First-principles data

| Compound | System | Method | Remark | Result |
|---|---|---|---|---|
| the head-to-tail 90° domain wall on (011) in polar orthorhombic (Pca21) HfO2 | a twin that exchanges b and c, by the operation (a,c,b) | r2SCAN+rVV10 | not checked against measurements | wall energy 348.8 mJ/m²; barrier for the whole wall to move one step (with oxygen staying in its cation tetrahedron) 14.9 mJ/m²; field that removes the barrier for the whole wall to move at 0 K (with oxygen staying in its cation tetrahedron) 1.3 MV/cm; change in polarization across the wall (with oxygen staying in its cation tetrahedron) 76.6 μC/cm²; expansion across the wall 10 pm |
| 180° domain wall on the (11-20) plane in wurtzite Al<sub>0.083</sub>Ga<sub>0.917</sub>N | a-plane (armchair) inversion domain boundary, one random occupation of 240 lattice sites | r2SCAN on r2SCAN+rVV10 geometries | not checked against measurements | wall energy 374 mJ/m²; mean barrier for the wall to move one step, held flat 324 mJ/m² |
| 180° ferroelectric domain wall parallel to (010) in the polar orthorhombic (Pca2_1) phase of Hf<sub>0.5</sub>Zr<sub>0.5</sub>O<sub>2</sub> | with the tetragonal pattern kept and the polar layers in register, cations ordered in planes that alternate along c, at +2% biaxial strain across the polar axis | LDA on r2SCAN+rVV10 geometries | not checked against measurements | wall energy 317.1 mJ/m²; barrier for the whole wall to move one step (with oxygen staying in its cation tetrahedron) 77.5 mJ/m² |
| 180° domain wall on the (11-20) plane in wurtzite ZnO | armchair wall separating inversion domains | DFT (PBEsol) | not checked against measurements | wall energy 185.8 mJ/m²; barrier for the whole wall to move one step 131.2 mJ/m²; change in polarization across the wall 170.6 μC/cm² |
| 180° domain wall on the (31-40) plane in wurtzite SiC | kinked IDB*, kink spacing 3½ cells, migrating by kink motion, +2% biaxial strain perpendicular to the polar axis | r2SCAN meta-GGA | not checked against measurements | wall energy 462.9 mJ/m²; barrier for the whole wall to move one step 258.4 mJ/m²; change in polarization across the wall 366.5 μC/cm² |
| 180° domain wall on the (11-20) plane in wurtzite Al<sub>0.500</sub>Ga<sub>0.500</sub>N | a-plane (armchair) inversion domain boundary, one random occupation of 240 lattice sites | PBEsol on r2SCAN+rVV10 geometries | not checked against measurements | wall energy 337 mJ/m²; mean barrier for the wall to move one step, held flat 305 mJ/m² |
| 180° domain wall on the (11-20) plane in wurtzite Al<sub>0.667</sub>Mg<sub>0.167</sub>Ti<sub>0.167</sub>N | a-plane (armchair) inversion domain boundary, one random occupation of 240 lattice sites | HSE06 on r2SCAN+rVV10 geometries | not checked against measurements | wall energy 240 mJ/m²; mean barrier for the wall to move one step, held flat 157 mJ/m² |
| the 180° domain wall on (10-10) in wurtzite InN | the zigzag inversion boundary IDB* | RPA@r2SCAN on r2SCAN+rVV10 geometries | not checked against measurements; in a short cell, with convergence untested | wall energy 218 mJ/m²; barrier for the whole wall to move one step 380.0 mJ/m² |
| 180° domain wall on the (21-30) plane in wurtzite AgI | kinked IDB*, kink spacing 2½ cells, migrating by kink motion | r2SCAN+rVV10 | not checked against measurements; a lower form on the path isn't counted | wall energy -9.7 mJ/m² |
| 180° domain wall on the (31-40) plane in wurtzite AlP | kinked IDB*, kink spacing 3½ cells, migrating by kink motion | HSE06 on r2SCAN+rVV10 geometries | not checked against measurements | wall energy 224.8 mJ/m²; barrier for the whole wall to move one step 121.0 mJ/m² |
| 180° domain wall on the (10-10) plane in wurtzite Ga<sub>0.750</sub>In<sub>0.250</sub>N | zigzag inversion domain boundary (IDB*), single random configuration of 216 sites | HSE06 on r2SCAN+rVV10 geometries | not checked against measurements | wall energy 260 mJ/m²; mean barrier for the wall to move one step, held flat 517 mJ/m² |
| 180° ferroelectric domain wall parallel to (010) in the polar orthorhombic (Pca2_1) phase of ZrO<sub>2</sub> | with polar layers in register and the tetragonal pattern intact, strained -2% biaxially in the plane normal to the polar axis | LDA on r2SCAN+rVV10 geometries | not checked against measurements | wall energy 282.2 mJ/m²; barrier for the whole wall to move one step (with oxygen staying in its cation tetrahedron) 12.5 mJ/m² |